First-principles data

Within r²SCAN+rVV10, a (011)-oriented C$_{28}$H$_{28}$Br$_{2}$Cd$_{2}$N$_{4}$O$_{10}$ surface [P$\bar{1}$] (H-terminated, with H and H beneath) is found to have a surface energy γ of 0.25 J/m^2.
Al migration by the vacancy mechanism in ZnO (wurtzite, on Zn's site, paired with a vacancy of Zn, charge -1) was studied in HSE06 (remark: this method missed its lab check), where its migration barrier in the (0 0 1) plane equals 1.90 eV.
Within r²SCAN+rVV10 with HSE06 band edges, the point defect Va$_{\mathrm{H}}$ in C$_{2}$H$_{10}$As$_{2}$N$_{2}$O$_{4}$ [C2/c] (8f position, fractional coordinates 0.15, 0.19, 0.95, with the compound's decomposition products as reservoirs) is found to have a defect formation energy with E$_{F}$ halfway between the VBM and CBM of 0.89 eV.
Within r²SCAN+rVV10 with HSE06 band edges, La on Hg's site in Cu2HgSiTe3Se [Cm] (in the growth that favours it most) is found to have a defect formation energy with E$_{F}$ halfway between the VBM and CBM of 2.03 eV.
The point defect Va$_{\mathrm{Mg}}$ in magnesium beryllium selenide (MgBeSe$_{2}$) [I$\bar{4}$2d] was studied in HSE06, where its transition level ε(0/−) measured from the VBM equals 1.30 eV, its transition level ε(0/−) measured down from the CBM equals 2.35 eV, its transition level ε(−/2−) measured from the VBM equals 1.33 eV and its transition level ε(−/2−) measured down from the CBM equals 2.31 eV.
Within r2SCAN, K2Mg2Si2O7 [P-31m] is found to have an E above hull of 12 meV atom⁻¹, an energy of cohesion of 5.46 eV/atom and a volumetric mass density of 3.33 g/cm3.
Within r²SCAN+rVV10 with HSE06 band edges, the point defect N$_{\mathrm{Se}}$ in Hg$_{3}$Se$_{2}$Cl$_{2}$ [I2$_{1}$3] is found to have a transition level ε(3+/2+) measured from the VBM of 0.06 eV, a transition level ε(3+/2+) measured down from the CBM of 2.82 eV, a transition level ε(0/−) measured from the VBM of 1.58 eV and a transition level ε(0/−) measured down from the CBM of 1.31 eV.
The point defect Li$_{\mathrm{Sr}}$ in strontium calcium tungsten oxide (Sr$_{2}$CaWO$_{6}$) [P2$_{1}$/c] was studied in r²SCAN with HSE06 band edges, where its no. of unpaired e⁻ (charge +1) equals 0.00, its no. of unpaired e⁻ (charge 0) equals 1 and its no. of unpaired e⁻ (charge -1) equals 0.00.
The point defect O$_{\mathrm{i}}$ in high-barium disilicate was studied in HSE06 (remark: further charges may be stable), where its transition level ε(2+/+) measured from the VBM equals 0.42 eV, its transition level ε(2+/+) measured down from the CBM equals 6.15 eV, its transition level ε(+/0) measured from the VBM equals 1.32 eV, its transition level ε(+/0) measured down from the CBM equals 5.26 eV, its transition level ε(0/2−) measured from the VBM equals 3.20 eV and its transition level ε(0/2−) measured down from the CBM equals 3.37 eV.
The point defect F$_{\mathrm{O}}$ in α-molybdenum(VI) oxide [Pnma] (Wyckoff position 4c at (0.09, 0.25, 0.52)) was studied in HSE06 (remark: further charges may be stable), where its transition level ε(+/0) measured from the VBM equals 2.36 eV, its transition level ε(+/0) measured down from the CBM equals 1.18 eV, its transition level ε(0/−) measured from the VBM equals 3.14 eV and its transition level ε(0/−) measured down from the CBM equals 0.41 eV.
Within r2SCAN, the (100) facet of scandium cobalt germanide (ScCoGe) [Pnma] (Sc-terminated, with Co beneath) is found to have a sphere-integrated magnetisation of the outermost cobalt atoms of 0.48 μB.
A small hole polaron in Ta$_{2}$FePtSn$_{2}$ intermetallic [I$\bar{4}$2d] was studied in r2SCAN (remark: no self-trapped carrier was found), where its self-trapping energy E$_{ST}$ equals 0.00 eV.
Within r²SCAN with HSE06 band edges, the point defect Va$_{\mathrm{Se}}$ in La$_{2}$SiO$_{4}$Se [Pbcm] (Δμ at the growth limit of lowest defect ΔH$_{f}$) (remark: further charges may be stable) is found to have an E$_{form}$ at the VBM (q = +2) of -2.48 eV, an E$_{form}$ at the VBM (q = +1) of -0.59 eV and an E$_{form}$ at the VBM (q = 0) of 1.95 eV.
a (010)-oriented Na$_{3}$LiP$_{2}$O$_{7}$ surface [C222$_{1}$] (Li-terminated, with half a plane of Na and 2 O beneath) was studied in r2SCAN, where its surface relaxation Δz of the outer Li atoms (relative to the slab center, outward positive) equals -0.37 Å.
Within r2SCAN, the point defect Va$_{\mathrm{Ni}}^{0}$ in nickel zinc silicide (Ni$_{2}$Zn$_{3}$Si) [Fd$\bar{3}$m] (Ni-rich chemical potentials) is found to have an E$_{f}$ (unrelaxed) of 1.49 eV and a ΔM$_{net}$ of 0.0 μB.
The point defect C$_{\mathrm{Sb}}$ in magnesium tantalum iridium antimonide (MgTa$_{2}$Ir$_{3}$Sb$_{3}$) [Cc] (at (0.25, 0.25, 0.26), Wyckoff 4a) was studied in r²SCAN with HSE06 band edges, where its no. of unpaired e⁻ (charge 0) equals 1 and its no. of unpaired e⁻ (charge -1) equals 0.00.